Simulation summary

Q: What does GGA-PBEsol give for CaSrO4 (I422) (+3% uniaxial strain along [001])?
A: The volume is 12.6 Å³ per atom.

Q: What does PW91 give for Ir1 Pt1 (#221)?
A: The volume is 15.4 Å³ per atom.

Q: What does HSE06@PBE give for MgCdHgTe3 (P3m1)?
A: The theoretical smallest direct gap is 1.092 eV.

Q: What does GGA-PBE give for fcc Ni?
A: The elastic constant C12 is 157.6 GPa, the elastic constant C44 is 128.0 GPa, the largest spin moment on one atom is 0.606 μB, the Poisson's ratio (Hill average) is 0.295, the longitudinal speed of sound in a polycrystal is 5.980 km/s and the transverse speed of sound in a polycrystal is 3.225 km/s.
In the lab, it shows a C12 of 154.9 GPa (fcc, 298 K), a C44 of 118 GPa (fcc, single crystal), an ordered moment of 0.6 μB (fcc, for Ni, 0 K, neutron diffraction), a Poisson's ratio of 0.32 (fcc, polycrystal), a longitudinal speed of sound of 5.79 km/s and a transverse speed of sound of 3000 m/s (298 K).

Q: What does DFT-LDA give for ordered GaSb0.5As0.5 (#115) (-1.5% equibiaxial strain in (100))?
A: The lattice constant c is 17.20 Å, the density is 5.723 g/cm³, the mean distance to the nearest neighbour is 2.497 Å, the shortest distance from As to its first shell of neighbours is 2.445 Å, the longest distance from As to its first shell of neighbours is 2.468 Å and the strain normal to the (100) plane is 0.981 %.

Task: estimate the vdW-DF-cx result for Mn1 O8 Sn1 Ta2 (#12) (AFM stacking of FM (010) layers).
Answer: largest spin moment on one atom 4.487 μB and energy relative to the ferromagnetic start -9.02 meV per Mn atom

Task: estimate the GGA-PBEsol result for half-Heusler ScPtSb (#216).
Answer: elastic constant C44 67.28 GPa, Poisson's ratio (Hill average) 0.297, longitudinal speed of sound in a polycrystal 4.615 km/s, transverse speed of sound in a polycrystal 2.481 km/s and elastic Debye temperature 299.1 K

Q: What does LAK give for Al6 Co1 Pt3 (#156) (+2.4% equibiaxial strain in (0001))?
A: The density of states within about 0.2 eV of the Fermi level is 0.338 states/eV per atom.

Q: What does GGA-PBEsol give for ordered AlAs0.875Sb0.125 (#6)?
A: The shortest distance from Sb to its first shell of neighbours is 2.597 Å and the longest distance from Sb to its first shell of neighbours is 2.637 Å.

Q: What does MACE-MPA-0 (machine-learned potential) give for Hf1 S8 Ti2 Zr1 (#6)?
A: The volume is 19.3 Å³ per atom.

Q: What does GGA-PBE give for C1 Ru1 S1 (#31) (-1.2% equibiaxial strain in (100))?
A: The density of states within about 0.2 eV of the Fermi level is 0.249 states/eV per atom, the energy relative to the unstrained cell is 5.972 meV/atom and the mean in-plane stress, positive in tension is -6.456 GPa.

Task: estimate the PET-OMat-S (machine-learned potential) result for Al2 La1 O6 Sc1 (#164) ((10-10)-plane biaxial strain: +1%, cell clamped out of plane).
Answer: energy relative to the unstrained cell 2.824 meV/atom and mean in-plane stress, positive in tension 3.634 GPa